Task: estimate the PBE0@PBE result for GeO2Pb (P4mm).
Answer: calculated smallest direct gap 3.292 eV